{"compound": "orthorhombic GeSi2O6", "space_group": "C222, orthorhombic", "system": "[100] axis strained uniaxially by -1%", "method": "GLLB-SC", "remark": "doubtful", "reciprocal of the direction-averaged inverse hole effective mass [m0]": 3.191}
{"compound": "monoclinic ordered SnGe0.5Si1.5N4", "space_group": "Pm, monoclinic", "system": "(010) biaxial strain, ε = -2%", "method": "DFT-PBE", "remark": "doubtful", "reciprocal of the direction-averaged inverse hole effective mass [m0]": 2.147}
{"compound": "tetragonal KGe2Br5", "space_group": "I4/mcm, tetragonal", "system": "cell parameters taken from KSn2Br5", "method": "DFT-PBE", "reciprocal of the direction-averaged inverse hole effective mass [m0]": 2.496}
{"compound": "ZrSSe", "system": "sheet, +3% biaxial strain in its plane", "method": "DFT-PBEsol", "reciprocal of the direction-averaged inverse hole effective mass [m0]": 0.207, "strain energy E_s [meV per atom]": 17.00, "mean normal membrane stress (tension positive) [N/m]": 2.334}
{"compound": "trigonal ordered W0.75Mo0.25S0.75Se1.25", "space_group": "P3m1, trigonal", "method": "GFN1-xTB (tight binding)", "remark": "doubtful", "reciprocal of the direction-averaged inverse hole effective mass [m0]": 1.783}
{"compound": "hexagonal GaB3N2P2", "space_group": "P-6m2, hexagonal", "method": "r²SCAN+rVV10", "reciprocal of the direction-averaged inverse hole effective mass [m0]": 0.216}
{"compound": "cubic K2AgFeF6", "space_group": "Fm-3m, cubic", "system": "[111] axis strained uniaxially by -2%", "method": "DFT-PBE", "remark": "not the ground state; doubtful", "reciprocal of the direction-averaged inverse hole effective mass [m0]": 1.170}
{"compound": "tetragonal GaAl6BP8", "space_group": "P-42m, tetragonal", "method": "mBJ", "reciprocal of the direction-averaged inverse hole effective mass [m0]": 0.400}
{"compound": "tetragonal Li4SrSe2Br2", "space_group": "P4/mmm, tetragonal", "system": "[110] axis strained uniaxially by +0.75%", "method": "PW91", "reciprocal of the direction-averaged inverse hole effective mass [m0]": 0.845}
{"compound": "tetragonal Cd4CF4", "space_group": "I4/mmm, tetragonal", "method": "DFT-r2SCAN", "reciprocal of the direction-averaged inverse hole effective mass [m0]": 1.751}
{"compound": "rosiaite-type PbSb2O6", "method": "RPBE", "reciprocal of the direction-averaged inverse hole effective mass [m0]": 0.805}
{"compound": "Mg5S4Te", "space_group": "I4/m", "method": "DFT-PBEsol", "reciprocal of the direction-averaged inverse hole effective mass [m0]": 0.829}
{"compound": "cubic KNaSbNbO6", "space_group": "F-43m, cubic", "method": "mBJ", "remark": "doubtful", "reciprocal of the direction-averaged inverse hole effective mass [m0]": 1.851}
{"compound": "hexagonal WSSe", "space_group": "P-6m2, hexagonal", "system": "(0001) biaxial strain, ε = -1%", "method": "PBE+D3(BJ)", "reciprocal of the direction-averaged inverse hole effective mass [m0]": 0.753, "strain energy E_s [meV per atom]": 3.398, "⟨σ_∥⟩ (tension positive) [GPa]": -2.797}
{"compound": "MgNb2O6", "space_group": "Cmmm", "method": "DFT-PBEsol", "remark": "doubtful", "reciprocal of the direction-averaged inverse hole effective mass [m0]": 1.279}
{"compound": "GeSiO4", "space_group": "C2", "system": "at 6 GPa", "method": "PBE+D3(BJ)", "remark": "doubtful", "reciprocal of the direction-averaged inverse hole effective mass [m0]": 3.310}